crystal & space group & method & result \\
\hline
MgSn$_{3}$ & Pm-3m & PBEsol & volume 24.9 Å^3/atom \\
In$_{2}$Al$_{4}$P$_{3}$As$_{3}$ & P3m1 & HSE06 & calculated direct band gap 1.764 eV \\
Li$_{2}$AlGaSe$_{2}$Te$_{2}$ & P1 & PET-OMAD-S (machine-learned potential) & Voigt–Reuss–Hill shear modulus 12.49 GPa; modulus of elasticity (Hill average) 33.05 GPa; Poisson's ratio (Hill) 0.323; isotropic aggregate V$_{P}$ 3.373 km/s; aggregate shear-wave velocity V$_{S}$ 1.726 km/s; θ$_{D}$^el 194.5 K \\
C$_{16}$H$_{16}$N$_{2}$Te$_{4}$ & P-1 & r2SCAN+D3(BJ)+SOC & calculated band gap 0.73 eV \\